Simulation summary

According to HSE06 hybrid DFT, V substituting for Ti in Li2Ag2TiS4 (I-42m) (1 in 4) has a length of lattice vector a of 5.957 Å, a unit-cell edge length c of 10.78 Å, an average nearest-neighbor distance at the 4-coordinate dopant site of 2.243 Å and a relative change in volume per atom of -0.544 %.